Calculated properties

SCAN+rVV10 gives Rb4K2AsBi (P3m1) a ΔH_mix relative to K6AsBi (P-6m2) and Rb6AsBi (P-6m2) of 12.19 meV per atom.